We ran SevenNet-l3i5 (machine-learned potential) on ScCo2BSi [I4mm, #107] and found that its lowest ω_opt(Γ) (< 0 if imaginary) is 177.9 1/cm. When CaAs2S4 [R-3m, #166] is calculated with rev-vdW-DF2, the compression modulus is 42 GPa.